First-principles data

formula	space group	system	theory	remark	result
Sr3CaFe4O12	Amm2, orthorhombic	K_Sr center (site 3 of 3), 1/6 substitution	DFT (PBEsol)	-	⟨dNN⟩ (dopant site, 12-fold coordination) 2.694 Å
Cd3Hg3S2Te4	Pm, monoclinic	neutral V_Te center (site 2 of 4), 24-atom host supercell	r2SCAN meta-GGA	-	average nearest-neighbor outward relaxation at the defect site -0.127 Å; max. displacement of host atoms 1.274 Å
(11-20) InAu2Sb surface	R-3m, rhombohedral	10.4-Å-thick slab	r2SCAN+SOC	-	calculated electronic band gap 0.00 eV
InGa3PAs3	R3m, rhombohedral	neutral P_Ga center (site 2 of 3), 32-site supercell, all Δμ = 0 relative to the elemental phases	r2SCAN+rVV10	-	defect formation energy 2.66 eV
Zr4V3N7	R3m, rhombohedral	S_N center (site 7 of 7), doped with 14.3% sulfur	r2SCAN meta-GGA	-	spin polarization around the Fermi energy 49.57 %; maximum site-projected spin moment 1.779 μ_B
ZnAl3	P4/mmm, tetragonal	-	DFT (PBEsol)	doubtful	avg. Fermi velocity vF 10.28 10⁵ m/s
BaSrTiSe4	P21/m	Al substituting for Ti, 1 in 4	mBEEF	doubtful: it includes the strain energy of another functional's geometry	substitutional energy 1.69 eV
MnAl4	-	(110)-cut slab, ~9 Å thick ({210} of the parent cubic lattice)	r2SCAN meta-GGA	-	magnetization M 0.62 μB/atom